| crystal | symmetry | system | method | remark | result |
|---|---|---|---|---|---|
| HfO2 | Pca21 | Zr on Hf's site, charge -1, spin 1/2, about C1 symmetry, nucleus: O with 2 Hf at 2.02 to 2.07 Å and 1 Zr at 2.16 Å, 2.16 Å from the atom with the most spin | r2SCAN on HSE06 geometries | the electron may be partly the host's own; in a test radical the isotropic part was over 25% off the all-electron value | isotropic ¹⁷O hyperfine coupling a 1.25 MHz; axial ¹⁷O hyperfine coupling b (A∥ = a + 2b) -1.65 MHz |
| monoclinic ZrO2 | P21/c | Ni on Zr's site, charge +2, spin 1, about C1 symmetry, nucleus: O with 3 Zr at 2.06 to 2.14 Å, 4.73 Å from the atom with the most spin | PBEsol on HSE06 geometries | a lower, rearranged state exists | isotropic ¹⁷O hyperfine coupling a -3.09 MHz; axial ¹⁷O hyperfine coupling b (A∥ = a + 2b) -6.50 MHz; quadrupole coupling eQVzz/h of ¹⁷O -0.78 MHz; net spin on the atom (in its Voronoi cell) 0.086 electrons |